According to r2SCAN molecular dynamics, the recoil ejection of HfF4 from the surface of reconstructed bare m-HfO₂ (001), with O swapped for 2 F at 5.7 nm⁻² (single trajectory, E_recoil = 11.91 eV, HfF₄ with its bridging ligands kicked collectively along the outward normal, 3 Hf–O + 3 F–Hf bonds to the surface, Hf depth 1.69 Å below the top atom, cell area 1.06 nm², 0 K) (remark: may be off, as the trajectory didn't conserve energy well) has a kinetic energy of HfF₄ along the surface normal at t = 209.25 fs of 1.36 eV.